DFT results

Ag2SnSe3 (Fdd2), (010) surface, 12.8 Å film
functional: MS0
ionization energy: 5.31 eV